Computed values

Calculations on VSSe (P3m1) with PBE+D3(BJ) yield a density of states within about 0.4 eV of the Fermi level of 0.504 states/eV per atom, a spin polarisation near the Fermi level of -14.80 % and a largest spin moment on one atom of 0.775 μB. With PBEsol, we obtain for LiMnSeTe (Cm) (-1.5% uniaxial strain along [100]) a density of states within about 0.4 eV of the Fermi level of 0.275 states/eV per atom, a largest spin moment on one atom of 3.867 μB and a uniaxial stress, positive in tension of -0.577 GPa. Calculations on Nb2WMoS8 (P-6m2) (-0.5% uniaxial strain along [11-20]) with GFN1-xTB (tight binding) (remark: doubtful: it relaxed to a cell whose proportions differ from the given one's by over 8%) yield a density of states within about 0.4 eV of the Fermi level of 0.483 states/eV per atom, an energy relative to the unstrained cell of 0.128 meV/atom and a uniaxial stress, positive in tension of -0.654 GPa. Calculations on GaAl5PAs5 (P3m1) with r2SCAN yield a density of states within about 0.4 eV of the Fermi level of 0.233 states/eV per atom. With LDA, we obtain for Ta5Pt3Si8 (Pm) a density of states within about 0.4 eV of the Fermi level of 0.399 states/eV per atom. With PBEsol, we obtain for palladium(II) selenide (P42/m) (+2% uniaxial strain along [100]) a density of states within about 0.4 eV of the Fermi level of 0.223 states/eV per atom, an energy relative to the unstrained cell of 1.609 meV/atom and a uniaxial stress, positive in tension of 1.363 GPa. Calculations on Ta4NbCr3C4 (Pm) (on the lattice of Ta4NbMo3C4) with r2SCAN+rVV10 yield a density of states within about 0.4 eV of the Fermi level of 0.582 states/eV per atom. Calculations on Zr3Si5C4Ge4 (P3m1) (at 5 GPa) with r2SCAN yield a density of states within about 0.4 eV of the Fermi level of 0.219 states/eV per atom. Calculations on MgAl2 (Fmmm) with r2SCAN yield a density of states within about 0.4 eV of the Fermi level of 0.375 states/eV per atom. Calculations on Hf5TaN6 (Amm2) (+0.8% biaxial strain in the (001) plane) with PBE yield a density of states within about 0.4 eV of the Fermi level of 0.292 states/eV per atom, an energy relative to the unstrained cell of 2.637 meV/atom and a mean in-plane stress, positive in tension of 4.644 GPa. Calculations on In4YAs3N8 (P3m1) (on the lattice of In4YSc3N8) with revTPSS yield a density of states within about 0.4 eV of the Fermi level of 0.122 states/eV per atom. Calculations on InAgO (Cmme) with LDA yield a density of states within about 0.4 eV of the Fermi level of 0.129 states/eV per atom. Calculations on SnGe (Pm) (+3.38% shear strain between [010] and [001]) with PBE yield a density of states within about 0.4 eV of the Fermi level of 0.086 states/eV per atom. Calculations on CuInIr4O8 (F-43m) (-1.2% uniaxial strain along [110]) with PBE yield a density of states within about 0.4 eV of the Fermi level of 0.308 states/eV per atom, an energy relative to the unstrained cell of 0.529 meV/atom and a uniaxial stress, positive in tension of -1.065 GPa. With LAK, we obtain for Cd3S2Te (C2/m) (+2.25% shear strain between [010] and [100]) a density of states within about 0.4 eV of the Fermi level of 0.082 states/eV per atom. Calculations on Ag4In7Sn (P-43m) with LDA yield a density of states within about 0.4 eV of the Fermi level of 0.350 states/eV per atom.